Simulation summary

H-terminated Si(100)-(2×1) (one H per dimer atom), surface Si atom (bonded to 3 Si, and to C of the adsorbate; 0.1 Å below the adsorbate-free surface's top heavy atom) beside reacted CF2 (turned into CHF2 (with H from the slab, on Si)), coverage 0.85 per nm² by r2SCAN+rVV10 (remark: other products may be lower) -> shortest Si–Si bond length 2.35 Å, longest Si–Si bond 2.40 Å, length of the Si-C bond to the adsorbed species 1.93 Å